First-principles data

In$_2$Se$_2$S in Cc, No. 9 by GGA-PBEsol -> density 5.00 g/cm^3
La$_2$Cu$_2$Cd in P4/mbm, No. 127 by GGA-PBEsol -> density 7.44 g/cm^3, DOS at E$_F$ 0.90 per eV per atom
BaSrCu$_2$ in R3m, No. 160 by r2SCAN+rVV10 -> density 4.48 g/cm^3, decomposition energy (negative if stable) 3 meV atom⁻¹, cohesive energy 3.14 eV atom⁻¹, DOS at E$_F$ 0.46 per eV per atom
CaSnF6 in R-3 by HSE -> computed direct band gap 8.15 eV
MgCl$_2$ in Pnma, No. 62 by r²SCAN -> ΔE$_f$ -2.2 eV atom⁻¹ [measured: MgCl2 (R-3m): formation enthalpy -641.83 kJ/mol (298 K)]
BiGeSbSe$_4$ in R3m, No. 160 by r2SCAN+rVV10 -> ΔE$_f$ -0.3 eV atom⁻¹
Ca$_2$LaPd in Pnma, No. 62 by r²SCAN -> mean atomic volume 32 Å^3/atom
Ca$_2$BiVO$_6$ in Cmc2$_1$, No. 36 by r²SCAN -> K$_0$ 68 GPa